Q: What does SOGGA give for a neutral Ta vacancy (VTa) in W2NbTa in Pmmm, no. 47 (32 atoms/cell)?
A: The density of states N(E) averaged over approximately E_F ± 0.4 eV is 0.741 states/eV per atom.

Task: estimate the WC result for MoAlZrN3 in I4mm, no. 107.
Answer: density of states N(E) averaged over approximately E_F ± 0.4 eV 0.414 states/eV per atom

Task: estimate the DFT-PBEsol result for neutral Cu on the Ga site (CuGa) in Ga2ZnCuLa in I-4m2, no. 119 (25 atoms/cell).
Answer: density of states N(E) averaged over approximately E_F ± 0.4 eV 0.514 states/eV per atom

Task: estimate the DFT-PBEsol result for neutral P on the Al site (PAl) (site 4 of 4) in Al4N3P in P3m1, no. 156 (32 atoms/cell).
Answer: density of states N(E) averaged over approximately E_F ± 0.4 eV 0.035 states/eV per atom

Q: What does DFT (LDA) give for Al15Fe9O32 in C2/m, no. 12 (remark: not the ground state)?
A: The density of states N(E) averaged over approximately E_F ± 0.4 eV is 0.505 states/eV per atom, the spin polarization around the Fermi energy is -91.67 % and the largest atomic spin magnetic moment is 3.580 μB.

Q: What does DFT-HSE06 give for Mg6Y4Si3Ge in P1, no. 1?
A: The density of states N(E) averaged over approximately E_F ± 0.4 eV is 0.395 states/eV per atom.

Task: estimate the DFT (LDA) result for L10 titanium monoaluminide.
Answer: density of states N(E) averaged over approximately E_F ± 0.4 eV 0.898 states/eV per atom

Task: estimate the DFT-r2SCAN result for a S substitutional on C (SC) in NbTa4C4 in I4/m, no. 87 (1-in-16 replacement).
Answer: density of states N(E) averaged over approximately E_F ± 0.4 eV 0.338 states/eV per atom

Task: estimate the DFT-r2SCAN result for a neutral Pd vacancy (VPd) in SnAuPd2 in P4/mmm, no. 123 (32 atoms/cell).
Answer: density of states N(E) averaged over approximately E_F ± 0.4 eV 0.472 states/eV per atom

Task: estimate the rVV10 result for a Ru substitutional on Ti (RuTi) in TiZrSe4 in P2/m, no. 10 (1-in-4 replacement).
Answer: density of states N(E) averaged over approximately E_F ± 0.4 eV 0.394 states/eV per atom, spin polarization around the Fermi energy -7.22 %, M_tot per cell 0.488 μB and largest atomic spin magnetic moment 0.313 μB

Q: What does SG4 give for Mn substituting for Nb (site 3 of 3) in TaNb5Mo6 in C2/m (1 in 10)?
A: The density of states N(E) averaged over approximately E_F ± 0.4 eV is 0.680 states/eV per atom.

Task: estimate the HISS result for a neutral C vacancy (VC) (next to 6 Nb) in TiWNb2C4 in R3m, no. 160 (32 atoms/cell).
Answer: density of states N(E) averaged over approximately E_F ± 0.4 eV 0.260 states/eV per atom

Task: estimate the HSE12s result for a neutral La vacancy (VLa) in SnZn4La2Ge3 in P-4m2, no. 115 (30 atoms/cell).
Answer: density of states N(E) averaged over approximately E_F ± 0.4 eV 0.195 states/eV per atom

Q: What does BEEF-vdW give for a Ta substitutional on Hf (TaHf) in Ga6MoHf in P4/mmm, no. 123 (1-in-4 replacement)?
A: The density of states N(E) averaged over approximately E_F ± 0.4 eV is 0.424 states/eV per atom.

Task: estimate the DFT-r2SCAN result for Mo9WGe4Si2 in P1, no. 1.
Answer: density of states N(E) averaged over approximately E_F ± 0.4 eV 0.602 states/eV per atom

Q: What does DFT (LDA) give for AlRh9V2 in P4/mmm, no. 123?
A: The density of states N(E) averaged over approximately E_F ± 0.4 eV is 0.842 states/eV per atom.